First-principles data

Within HSE06 on r2SCAN geometries, an O atom (bonded to 3 In and 1 Zn; 2.93 Å from the defect) at interstitial H (charge -1; as a hydroxyl; nearest metals Zn at 2.6 Å, Ga at 2.7 Å, In at 2.7 Å, Zn at 2.8 Å and Ga at 2.8 Å) in amorphous-phase InGaZnO4 (remark: such values missed their lab check; a learned potential made the glass; metals trap two of the electrons, and in HSE06 such forms are almost never as stable as charge +1) is found to have a ¹⁷O C_Q of 1.67 MHz.